First-principles data

formula; case; theory; remark; result
wurtzite GaN alloyed with Gd at 33.3% of the cation sites; 0 GPa, one Ga32Gd16N48 quasirandom supercell, lowest of the unconstrained ferroelectric switching paths found, 48 formula units; LDA; not checked against measurements; polarization switching barrier 52.9 meV per formula unit
Gd,Ta-codoped polar orthorhombic HfO2 (Pca2₁) with 12.5% Gd and 12.5% Ta on the cation sites; no applied stress, one quasirandom Hf24Gd4Ta4O64 supercell, single-domain homogeneous reversal, Pbcm-mediated, O crossing from one side of the cation planes to the other; PBEsol; not checked against measurements; "polarization switching barrier 142.1 meV per formula unit; energy of the switched state relative to the initial state, with the dopant sites unchanged 0.5 meV per formula unit; P_s = ΔP/2 along the c axis 67.4 μC cm⁻²"
polar orthorhombic HfO2 (space group 29) with cation-site Pb at 3.12% and compensating O vacancies on 1.56% of the O sublattice; 0 GPa, one Hf31PbO63 quasirandom supercell, lowest of the unconstrained ferroelectric switching paths found, 32 formula units; PBEsol; not checked against measurements; polarization switching barrier 56.0 meV per formula unit
wurtzite GaN with Sr on 8.33% of the cation sites and Ti on 8.33% of the cation sites; stress-free, one quasi-random Ga40Sr4Ti4N48 cell, lowest unconstrained path found for polarization reversal in 48 formula units; HSE06 on r²SCAN+rVV10 geometries; "not checked against measurements; may be too low"; polarization switching barrier 81.3 meV per formula unit
Ge-doped polar orthorhombic Hf0.5Zr0.5O2 (Pca2₁) with Ge on 9.38% of cation sites; no applied stress, one quasirandom Zr15Hf14Ge3O64 supercell, single-domain homogeneous reversal, Pbcm-mediated, O crossing from one side of the cation planes to the other; HSE06 on r²SCAN+rVV10 geometries; not checked against measurements; polarization switching barrier 214.2 meV per formula unit
polar orthorhombic (space group No. 29) ZrO2 co-substituted with Gd (3.12% of cation sites) and Sc (3.12% of cation sites) plus compensating O-site vacancies (1.56% of O sites); no applied stress, one quasirandom Zr30GdScO63 supercell, single-domain homogeneous reversal, Pbcm-mediated, O crossing from one side of the cation planes to the other; r²SCAN+rVV10; not checked against measurements; "polarization switching barrier 131.8 meV per formula unit; energy of the switched state relative to the initial state, with the dopant sites unchanged 2.8 meV per formula unit; P_s = ΔP/2 along the c axis 66.2 μC cm⁻²"
wurtzite ZnO alloyed with Mg at 50% of the cation sites; (0001) film, -2% biaxial strain, Zn24Mg24O48 SQS cell, homogeneous polarization switching via the h-BN-like structure; r²SCAN+rVV10; not checked against measurements; "polarization switching barrier 303.1 meV per formula unit; energy of the switched state relative to the initial state, with the dopant sites unchanged 0.0 meV per formula unit"
polar orthorhombic (space group No. 29) Hf0.5Zr0.5O2 co-substituted with Y (6.25% of cation sites) and Ge (3.12% of cation sites) plus compensating O-site vacancies (1.56% of O sites); no applied stress, one quasirandom Zr15Hf14Y2GeO63 supercell, single-domain homogeneous reversal, Pbcm-mediated, O crossing from one side of the cation planes to the other; HSE06 on r²SCAN+rVV10 geometries; not checked against measurements; polarization switching barrier 170.6 meV per formula unit
polar orthorhombic Hf0.5Zr0.5O2 (space group 29) with cation-site Ga at 6.25% and compensating O vacancies on 1.56% of the O sublattice; (001)-oriented film at -3% biaxial strain, single Hf15Zr15Ga2O63 special quasirandom structure, lowest unconstrained polarization-switching path found for 32 formula units; LDA; "not checked against measurements; the path passes a structure below both polar states"; polarization switching barrier 28.0 meV per formula unit
wurtzite AlN with Zn on 8.33% of the cation sites and Si on 8.33% of the cation sites; (0001) film at +2% biaxial strain, one quasi-random Al40Zn4Si4N48 cell, uniform polarization reversal through the layered hexagonal structure; r²SCAN+rVV10; not checked against measurements; "polarization switching barrier 314.7 meV per formula unit; energy of the switched state relative to the initial state, with the dopant sites unchanged 0.8 meV per formula unit; P_s = ΔP/2 along the c axis 127.4 μC cm⁻²"
wurtzite GaN alloyed with Sc at 8.33% of the cation sites; 0 GPa, one Ga44Sc4N48 quasirandom supercell, lowest of the unconstrained ferroelectric switching paths found, 48 formula units; r2SCAN; not checked against measurements; polarization switching barrier 103.1 meV per formula unit
wurtzite GaN alloyed with Sc at 16.7% of the cation sites; (0001) film, 0% biaxial strain, Ga40Sc8N48 SQS cell, homogeneous polarization switching via the h-BN-like structure; r²SCAN+rVV10; not checked against measurements; "polarization switching barrier 449.0 meV per formula unit; energy of the switched state relative to the initial state, with the dopant sites unchanged 0.3 meV per formula unit"